First-principles data

Task: estimate the r2SCAN result for SrIrAl11 (C2/m).
Answer: colour CIELAB (L*) 88, colour CIELAB (a*) 0.00, colour CIELAB (b*) 1 and colour CIELAB (C*) 1

Q: What does r2SCAN give for CaAuAs (P63/mmc)?
A: The colour CIELAB (L*) is 75, the colour CIELAB (a*) is -1, the colour CIELAB (b*) is 5 and the colour CIELAB (C*) is 5.

Q: What does r2SCAN give for TiTa2Rh9 (P4/mmm)?
A: The colour CIELAB (L*) is 83, the colour CIELAB (a*) is 2, the colour CIELAB (b*) is 1 and the colour CIELAB (C*) is 2.

Q: What does r2SCAN give for SrMg2Pd2 (I4/mmm)?
A: The colour CIELAB (L*) is 84, the colour CIELAB (a*) is 2, the colour CIELAB (b*) is 9 and the colour CIELAB (C*) is 9.

Task: estimate the r2SCAN result for Sr2IrSn6 (Amm2).
Answer: colour CIELAB (L*) 76, colour CIELAB (a*) 2, colour CIELAB (b*) 4 and colour CIELAB (C*) 5

Task: estimate the r2SCAN result for MgAu5Ga (P4/mmm).
Answer: colour CIELAB (L*) 90, colour CIELAB (a*) -2, colour CIELAB (b*) 15 and colour CIELAB (C*) 15

Task: estimate the r2SCAN result for TaWCrMn (F-43m).
Answer: colour CIELAB (L*) 83, colour CIELAB (a*) 2, colour CIELAB (b*) 2 and colour CIELAB (C*) 2

Task: estimate the r2SCAN result for HfCoIn (Cmcm).
Answer: colour CIELAB (L*) 77, colour CIELAB (a*) 1, colour CIELAB (b*) 1 and colour CIELAB (C*) 2

Task: estimate the r2SCAN result for Ag3Zn2In2 (P-1).
Answer: colour CIELAB (L*) 90, colour CIELAB (a*) 1, colour CIELAB (b*) -1 and colour CIELAB (C*) 2

Q: What does r2SCAN give for Y2InSi2 (Pbam)?
A: The colour CIELAB (L*) is 78, the colour CIELAB (a*) is 0.00, the colour CIELAB (b*) is 2 and the colour CIELAB (C*) is 3.

Q: What does r2SCAN+rVV10 give for La6AuSe5 (C2/m)?
A: The colour CIELAB (L*) is 56, the colour CIELAB (a*) is 25, the colour CIELAB (b*) is 7 and the colour CIELAB (C*) is 26.

Task: estimate the r2SCAN result for TiRh3 (P63/mmc).
Answer: colour CIELAB (L*) 85, colour CIELAB (a*) -2, colour CIELAB (b*) -4 and colour CIELAB (C*) 4

Q: What does r2SCAN give for Ir2ZrSn (P63/mmc)?
A: The colour CIELAB (L*) is 75, the colour CIELAB (a*) is -3, the colour CIELAB (b*) is 0.00 and the colour CIELAB (C*) is 3.

Task: estimate the r2SCAN result for La3Rh2Pd2Sn4 (Immm).
Answer: colour CIELAB (L*) 72, colour CIELAB (a*) -1, colour CIELAB (b*) 2 and colour CIELAB (C*) 3

Task: estimate the r2SCAN+rVV10 result for BaSr3Pd (Cmmm).
Answer: colour CIELAB (L*) 82, colour CIELAB (a*) -2, colour CIELAB (b*) 14 and colour CIELAB (C*) 14

Task: estimate the r2SCAN result for La3InGe2 (Immm).
Answer: colour CIELAB (L*) 75, colour CIELAB (a*) 0.00, colour CIELAB (b*) -4 and colour CIELAB (C*) 4

Q: What does r2SCAN+rVV10 give for LiTlTeSe3 (Cmcm)?
A: The colour CIELAB (L*) is 79, the colour CIELAB (a*) is -3, the colour CIELAB (b*) is 6 and the colour CIELAB (C*) is 6.

Task: estimate the r2SCAN result for LaRh3Si7 (R-3c).
Answer: colour CIELAB (L*) 76, colour CIELAB (a*) -1, colour CIELAB (b*) -2 and colour CIELAB (C*) 3

Q: What does r2SCAN give for Mg2PdGa6 (C2/m)?
A: The colour CIELAB (L*) is 89, the colour CIELAB (a*) is -1, the colour CIELAB (b*) is 1 and the colour CIELAB (C*) is 1.

Q: What does r2SCAN+rVV10 give for ScTiTe4 (P2/m)?
A: The colour CIELAB (L*) is 68, the colour CIELAB (a*) is 1, the colour CIELAB (b*) is 8 and the colour CIELAB (C*) is 8.

Task: estimate the r2SCAN result for Y3RhPt2 (Cmmm).
Answer: colour CIELAB (L*) 75, colour CIELAB (a*) 0.00, colour CIELAB (b*) 11 and colour CIELAB (C*) 11

Q: What does r2SCAN give for Sr2ZnSbO6 (R-3)?
A: The colour CIELAB (L*) is 23, the colour CIELAB (a*) is 20, the colour CIELAB (b*) is -4 and the colour CIELAB (C*) is 20.

Task: estimate the r2SCAN result for SrMg2IrGa (P4/mmm).
Answer: colour CIELAB (L*) 69, colour CIELAB (a*) -1, colour CIELAB (b*) -7 and colour CIELAB (C*) 7

Task: estimate the r2SCAN result for Sc2Pd3Au4 (C2/m).
Answer: colour CIELAB (L*) 75, colour CIELAB (a*) 0.00, colour CIELAB (b*) -1 and colour CIELAB (C*) 1